Formula & Space group & System & Functional & Remark & Result & expt. \\
\hline
4H-SiC & P63mc & - & SevenNet-l3i5+D3(BJ) (machine-learned potential) & - & heat of formation -0.31 eV atom⁻¹ & formation enthalpy -66.6 kJ/mol (4H) \\
B2 ZnLa & - & - & DFT (r2SCAN) & - & bulk elastic modulus 49 GPa & - \\
Cs2TlFeF6 & Fm-3m & - & SevenNet-0 (machine-learned potential) & - & mean atomic volume 20.7 Å³/atom & - \\
WPtS4 & P-6m2 & - & PBE+D3(BJ) & - & heat of formation -0.36 eV atom⁻¹ & - \\
Hf2SnSiO8 & I-4m2 & -2% biaxial strain in the (100) plane & DFT-PBE & doubtful & hole conductivity effective mass (directional harmonic mean) 4.059 m_e; E$_{strained}$ − E$_{unstrained}$ 13.96 meV/atom & - \\
SiGe & P63/mmc & - & DFT (LDA) & - & crystal density 4.849 g/cc; mean nearest-neighbour distance 2.584 Å; a-axis length 3.687 Å; c 5.861 Å; mean bond length between the Si site and its 6 nearest neighbours 2.584 Å & - \\
Zn$_{6}$S$_{3}$SeTe$_{2}$ & P3m1 & under biaxial strain of +1.6% in the (0001) plane, other dimensions fixed & HSE06@PBE & - & calculated band gap 1.24 eV & - \\
HfCrNbN3 & I4mm & on the lattice of HfTiNbN3 & DFT-PBE & doubtful & c-axis unscreened plasma energy 1.992 eV; out-of-plane (c-axis) ρλ product 58.42 10⁻¹⁶ Ω m² & - \\
BaSrIrO$_{4}$ & I4mm & - & SevenNet-l3i5 (machine-learned potential) & - & mean atomic volume 15.1 Å³/atom & - \\
ilmenite-type sodium bismuthate & - & - & PBE+D3 & - & calculated band gap 1.11 eV & band gap 2.6 eV \\
PbPd$_{3}$Se$_{4}$ & Pmmm & - & DFT-PBEsol & doubtful: it includes the strain energy of another functional's geometry & heat of formation -0.20 eV atom⁻¹ & - \\
Fe7PtPd6 & P4/mmm & +1.5% biaxial strain in the (001) plane & DFT-PBEsol & - & magnetic moment 1.65 μB/atom & - \\